Calculated properties

Calculations on the Hf(OH)3-OHf(OH)3 cluster model of HfO2 at the first transition state of hafnium–oxygen bond scission by HF2⁻ in water (4 further explicit waters, etchant at 1 mol/L, a path on which the metal first binds the new group; at this point: Hf-F forms) with ωB97M-V/SMD//B3LYP-D4 yield a Hf–O(leaving group) Wiberg bond index of 0.49, an IAO partial charge of the central Hf of 1.74 e, a leaving O atom charge (IAO) of -0.81 e and a WBI(Hf–F, forming) of 0.10. With ωB97M-V/SMD//B3LYP-D4, we obtain for the second saddle point along the reaction path for Hf–O bond rupture by H3PO4 in water-solvated Hf(OH)2F-OHf(OH)3 (cluster model for HfO2) (3 further explicit waters, etchant at 1 mol/L, a path on which the metal first binds the new group; at this point: H transfer) a Hf–O(leaving group) Wiberg bond index of 0.55 and a leaving O atom charge (IAO) of -0.83 e. With ωB97M-V/SMD//B3LYP-D4, we obtain for the first TS of the aqueous Hf(OH)3-OHf(OH)3 + HF reaction (Hf-O bond breaking, cluster model of HfO2) (2 further explicit waters, etchant at 1 mol/L, a path on which the metal first binds the new group; at this point: Hf-F forms and H transfer) a Hf–O(leaving group) Wiberg bond index of 0.52, an IAO partial charge of the central Hf of 1.82 e, a leaving O atom charge (IAO) of -0.81 e and a WBI(Hf–F, forming) of 0.05.